When Sn₄Ge₇Si (P3m1) (+1.6% biaxial strain in the (0001) plane) is calculated with GFN1-xTB (tight binding), the volume is 27 Å³ per atom. When Fe₂Lu (Fd3̄m) is calculated with DFT-PBE (remark: doubtful: it includes the strain energy of another functional's geometry), the E_f is -0.1 eV atom⁻¹. When Zn₃CdSe₂Te₂ (P4̄m2) is calculated with RPBE, the calculated minimum direct band gap is 0.707 eV. When VHf₃S₈ (P3̄m1) (+1% biaxial strain in the (0001) plane) is calculated with DFT (LDA), the total magnetic moment per atom is 0.1 μ_B/atom. When BaAlBO3F2 (P-62c) (-1.5% uniaxial strain along [0001]) is calculated with DFT-r2SCAN (remark: doubtful), the reciprocal of the direction-averaged inverse hole effective mass is 5.513 m₀. When a 2D slab of tungsten ditelluride (WTe₂) (-1.6% uniaxial strain in its plane, at right angles to a shortest lattice vector) is calculated with Stillinger-Weber (force field), the E_strain is 2.500 meV/atom and the σ2D (uniaxial, tensile positive) is -1.362 N/m. We ran SevenNet-l3i5 (machine-learned potential) on WVGeSi3 (P4mm) and found that its G_VRH is 88.41 GPa, its Young's modulus E in the Hill approximation is 232.4 GPa, its elastic stiffness constant C11 is 280.0 GPa, its elastic stiffness constant C12 is 232.0 GPa, its elastic stiffness constant C13 is 95.17 GPa and its elastic stiffness constant C33 is 476.1 GPa. We ran PET-OMat-S (machine-learned potential) on L12 Pt3Ag (Pm-3m) (+1% biaxial strain in the (110) plane) and found that its min. optical phonon freq. at Γ (imag. as negative) is 106.2 cm⁻¹.